Calculated properties

Compound & Case & Method & Remark & Result \\
\hline
NH2/H-terminated Si(100)-(2×1) (one of each per dimer, all NH2 on the same side of the dimer row) & Cl atom (bonded to Si of the surface; accepting an H bond from N) of reacted SiH2Cl2 (split into ClH4NSi (with NH2 from the slab, with no bond to the surface) and Cl (on Si)), coverage 0.85 per nm² & r2SCAN ΔSCF on r2SCAN+rVV10 geometries & not checked against measurements; other products may be lower & chemical shift ΔEb of the chlorine 2p3/2 binding energy relative to chlorine bonded to silicon in SiH2Cl2 vapour -3.03 eV; Cl 2p3/2 XPS shift due to initial-state effects, relative to Si-bound Cl in SiH2Cl2 vapor -0.74 eV; final-state contribution to the Cl 2p3/2 core-level shift relative to Cl bonded to Si in gas-phase SiH2Cl2 -2.29 eV \\
amorphous Al2O3 surface at a coverage of 7.2 OH per nm² & Cl atom (no bond to the surface; accepting 4 H bonds from O) of reacted SiMe2Cl2 (split into C2H6ClSi (on O) and Cl (with no bond to the surface)), coverage 0.90 per nm² & HSE06 ΔSCF on r2SCAN+rVV10 geometries & not checked against measurements; one small patch, and a learned potential made the glass; the surface is metastable, as it has a lower form; other products may be lower & core-level Cl 2p3/2 binding-energy shift (relative to Cl bonded to Si in gaseous SiMe2Cl2) -2.84 eV \\
pristine iridium (111) substrate & Cl atom (bonded to 3 Ir of the surface) of reacted SiMe3Cl (split into C3H9Si (on Ir) and Cl (on Ir)), coverage 0.98 per nm² & PBEsol ΔSCF on r2SCAN+rVV10 geometries & not checked against measurements; other products may be lower & core-level Cl 2p3/2 binding-energy shift (relative to Cl bonded to Si in gaseous SiMe3Cl, after adding the adsorbate-free surface's work function) -0.76 eV \\
clean amorphous InGaZnO4 & Cl atom (bonded to Si, and to Zn of the surface) of intact adsorbed SiMe3Cl, coverage 0.86 per nm² & r2SCAN ΔSCF on r2SCAN+rVV10 geometries & not checked against measurements; one small patch, and a learned potential made the glass; at best metastable, as a reacted form is lower & Cl 2p3/2 CLS w.r.t. the Si-bound Cl site of gas-phase TMSCl 0.88 eV; initial-state part of the Cl 2p3/2 shift (relative to Cl bonded to Si in gaseous SiMe3Cl) 2.28 eV; final-state (screening) part of the Cl 2p3/2 shift (relative to Cl bonded to Si in gaseous SiMe3Cl) -1.40 eV \\
(2×2)-O/Ru(0001) (0.25 ML, hcp hollow) & Cl atom (bonded to 3 Ru of the surface; one of 2 alike) of reacted GeCl4 (split into Cl2Ge (on O and Ru) and 2 × Cl (on Ru)), coverage 0.99 per nm² & PBEsol ΔSCF on r2SCAN+rVV10 geometries & not checked against measurements; other products may be lower & Cl 2p3/2 BE shift (after adding the work function of the surface without adsorbates, reference: Cl attached to Ge in GeCl4 vapor) -2.61 eV \\
pristine monoclinic ZrO2(-111) & Cl atom (bonded to 2 Zr of the surface) of the adsorbed product of the step MoO2Cl2 → MoO2Cl* + Cl*, coverage 0.75 per nm² & r2SCAN ΔSCF on r2SCAN+rVV10 geometries & not checked against measurements; the product may have lower forms & chemical shift ΔEb of the chlorine 2p3/2 binding energy relative to chlorine bonded to molybdenum in MoO2Cl2 vapour -3.32 eV; Cl 2p3/2 XPS shift due to initial-state effects, relative to Mo-bound Cl in MoO2Cl2 vapor -1.96 eV; final-state contribution to the Cl 2p3/2 core-level shift relative to Cl bonded to Mo in gas-phase MoO2Cl2 -1.36 eV \\
pristine rhodium (111) substrate & Cl atom (in Cl4Mo; bonded to Mo, and to 2 Rh of the surface; one of 2 alike) of the adsorbed product of the step MoCl5 → MoCl4* + Cl*, coverage 1.01 per nm² & PBEsol ΔSCF on r2SCAN+rVV10 geometries & not checked against measurements; the product may have lower forms & Cl 2p3/2 BE shift (after adding the work function of the surface without adsorbates, reference: Cl attached to H in HCl vapor) -3.41 eV \\
bare anatase TiO2(101) & Cl atom (bonded to Mo) of intact adsorbed MoO2Cl2, coverage 0.86 per nm² & HSE06 ΔSCF on r2SCAN+rVV10 geometries & not checked against measurements; partly dissociated, with a bond stretched by over 18% & chemical shift ΔEb of the chlorine 2p3/2 binding energy relative to chlorine bonded to molybdenum in MoO2Cl2 vapour -2.09 eV \\
pristine molybdenum (110) substrate & Cl atom (bonded to Mo, and to 3 Mo of the surface) of intact adsorbed MoO2Cl2, coverage 0.89 per nm² & PBEsol ΔSCF on r2SCAN+rVV10 geometries & not checked against measurements; partly dissociated, with a bond stretched by over 18%; at best metastable, as a reacted form is lower & Cl 2p3/2 BE shift (after adding the work function of the surface without adsorbates, reference: Cl attached to Mo in MoO2Cl2 vapor) -2.27 eV \\
amorphous SiO2 surface at a coverage of 4.1 OH per nm² & Cl atom (in Cl2Ta; bonded to Ta; accepting an H bond from O) of the adsorbed product of the step O-H* + (O)2TaCl3* → (O)3TaCl2* + HCl (earlier: TaCl5 binds at O-H and loses Cl as HCl, then the grafted group loses Cl as HCl to another O-H), coverage 0.69 per nm² & r2SCAN ΔSCF on r2SCAN+rVV10 geometries & not checked against measurements; one small patch, and a learned potential made the glass; the surface is metastable, as it has a lower form; the product may have lower forms & Cl 2p3/2 CLS w.r.t. site-averaged Ta-bound Cl in TaCl5(g) -1.01 eV; initial-state part of the Cl 2p3/2 shift (relative to Cl bonded to Ta in gaseous TaCl5, the mean over its unlike such atoms) -0.61 eV; final-state (screening) part of the Cl 2p3/2 shift (relative to Cl bonded to Ta in gaseous TaCl5, the mean over its unlike such atoms) -0.40 eV \\
pristine RuAl (110) facet & Cl atom (bonded to Mo, and to Ru of the surface) of intact adsorbed MoO2Cl2, coverage 1.00 per nm² & RPBE ΔSCF on r2SCAN+rVV10 geometries & not checked against measurements; partly dissociated, with a bond stretched by over 18%; at best metastable, as a reacted form is lower & Cl 2p3/2 BE shift (after adding the work function of the surface without adsorbates, reference: Cl attached to Mo in MoO2Cl2 vapor) -2.90 eV \\
bare monoclinic HfO2(-111) & Cl atom (bonded to Hf) of intact adsorbed HfCl4, coverage 0.76 per nm² & HSE06 ΔSCF on r2SCAN+rVV10 geometries & not checked against measurements; partly dissociated, with a bond stretched by over 18% & chemical shift ΔEb of the chlorine 2p3/2 binding energy relative to chlorine bonded to hafnium in HfCl4 vapour -2.32 eV \\
amorphous Si3N4 with 4.3 NH2 and 4.3 NH per nm² & Cl atom (bonded to Cl; accepting an H bond from N) of intact adsorbed Cl2, coverage 0.86 per nm² & PBEsol ΔSCF on r2SCAN+rVV10 geometries & not checked against measurements; one small patch, and a learned potential made the glass; the surface is metastable, as it has a lower form; less sure, as electrons probably drifted into a level that the hole pulls down & ΔEB(Cl 2p3/2) relative to Cl-bound Cl in Cl2 gas -5.75 eV \\
pristine TiN (100) facet & Cl atom (bonded to Mo, and to Ti of the surface; one of 4 alike) of intact adsorbed MoCl5, coverage 0.86 per nm² & PBEsol ΔSCF on r2SCAN+rVV10 geometries & not checked against measurements; may be in another magnetic state & Cl 2p3/2 BE shift (after adding the work function of the surface without adsorbates, reference: Cl attached to H in HCl vapor) -5.77 eV \\
pristine copper (111) substrate & Cl atom (in Cl3Si; bonded to Si; one of 2 alike) of reacted SiCl4 (split into Cl3Si (on Cu) and Cl (on Cu)), coverage 1.14 per nm² & RPBE ΔSCF on r2SCAN+rVV10 geometries & not checked against measurements; other products may be lower & Cl 2p3/2 BE shift (after adding the work function of the surface without adsorbates, reference: Cl attached to Si in SiCl4 vapor) -3.00 eV \\
clean (010) face of orthorhombic NiSi (Pnma, shortest axis b) & Cl atom (bonded to Si of the surface; one of 3 alike) of reacted InCl3 (split into In (on Ni) and 3 × Cl (on Si)), coverage 0.89 per nm² & RPBE ΔSCF on r2SCAN+rVV10 geometries & not checked against measurements; the thin slab distorts; the surface is metastable, as it has a lower form; other products may be lower & Cl 2p3/2 BE shift (after adding the work function of the surface without adsorbates, reference: Cl attached to In in InCl3 vapor) -2.44 eV \\